Calculated properties

intermetallic Hf3TiPt6 in Amm2, #38 by DFT (PBEsol) -> formation energy -1.06 eV/atom
GeTiSe3 in R-3 by r2SCAN+D3(BJ) -> formation energy -0.79 eV/atom
AgGe2As3 in Imm2, #44 by PET-OMat-S (machine-learned potential) -> formation energy 0.03 eV/atom
LaIr3B in Pm-3m by mBEEF (remark: doubtful: it includes the strain energy of another functional's geometry) -> formation energy -0.40 eV/atom
C2H6N4Se2 in P21/c by DFT (LDA) (remark: doubtful: it includes the strain energy of another functional's geometry) -> formation energy -0.18 eV/atom
intermetallic Rh2CuAl in P2/m, #10 by DFT (r2SCAN) -> formation energy -0.41 eV/atom
intermetallic Hf4ZrAg5 in P4/mmm, #123 by vdW-DF3-opt1 -> formation energy 0.00 eV/atom
Mo3IrN (molybdenum iridium nitride) in Pm-3m, #221 by hybrid DFT (HSE06) (remark: doubtful: it includes the strain energy of another functional's geometry) -> formation energy -0.21 eV/atom
BaTiP2 in Cmcm by DFT (LDA) (remark: doubtful: it includes the strain energy of another functional's geometry) -> formation energy -1.03 eV/atom
intermetallic Mo2IrCo5 in Amm2, #38 by DFT (PBEsol) -> formation energy -0.14 eV/atom
TiHf2TaSi4 (titanium hafnium tantalum silicide) in Pmmm, #47 by optB88-vdW (remark: doubtful: it includes the strain energy of another functional's geometry) -> formation energy -0.35 eV/atom
WTaS4 (tungsten tantalum sulfide) in P-6m2, #187 by DFT (LDA) -> formation energy -1.13 eV/atom